Simulation summary

| Crystal | Space group | Functional | K_0 [GPa] |
|---|---|---|---|
| FeAu2Al2 intermetallic | #139 | r2SCAN | 138 |
| Pt2Al3 intermetallic | #164 | r2SCAN | 169 |
| AlGaBeSiN4 | #82 | r2SCAN | 219 |
| Hf4Bi4Ba3K4RbO24 | #215 | r2SCAN | 148 |